Tl2MnSnS4 [No. 121]
functional: LDA
maximum spin magnetic moment on a single atom: 4.601 μB

ordered Ni2Sn0.5Si0.5O4 [No. 216]
functional: DD-r2SCANH
maximum spin magnetic moment on a single atom: 1.728 μB

MoGaOI4 [C2]
functional: r2SCAN+rVV10
maximum spin magnetic moment on a single atom: 1.003 μB

Fe2CuAl3 [No. 123]
functional: HSE06
remark: doubtful: a missing or small moment may come from starting with too little spin, or none
maximum spin magnetic moment on a single atom: 0.002 μB

VF4 [No. 14]
functional: vdW-DF2
maximum spin magnetic moment on a single atom: 0.965 μB

VZr2Se3S3 [No. 1]
functional: HSE06+D3(BJ)
maximum spin magnetic moment on a single atom: 1.064 μB

CdMnTe2 [Pmm2]
functional: r2SCAN+rVV10
remark: not the ground state
maximum spin magnetic moment on a single atom: 4.590 μB

KScMnCl6 [P312]
functional: r2SCAN
maximum spin magnetic moment on a single atom: 4.569 μB

alpha-O [No. 12], pressurized to 1.5 GPa
functional: BLYP+D3
maximum spin magnetic moment on a single atom: 1.000 μB

MnGaP2O8 [No. 5], lattice fixed to that of AlGaP2O8
functional: r2SCAN+rVV10
maximum spin magnetic moment on a single atom: 3.370 μB

AuO2F6 [No. 2], pressurized to 4 GPa
functional: SCAN+rVV10
maximum spin magnetic moment on a single atom: 0.436 μB

NiSiO3 [No. 148], lattice fixed to that of NiGeO3
functional: PBEsol
maximum spin magnetic moment on a single atom: 1.584 μB

CsErS2 [R-3m]
functional: HSE06
maximum spin magnetic moment on a single atom: 2.962 μB

Pb2MnI6 [P-31m]
functional: HSE06
maximum spin magnetic moment on a single atom: 4.552 μB

Bi3FeO [No. 221]
functional: r2SCAN
remark: not the ground state
maximum spin magnetic moment on a single atom: 3.264 μB

VGaF6 [No. 148], ε_biax = +1.5% in the (0001) plane
functional: PBEsol
maximum spin magnetic moment on a single atom: 1.613 μB
strain energy per atom: 0.675 meV atom⁻¹
half-trace of the in-plane stress tensor (compression negative): 0.575 GPa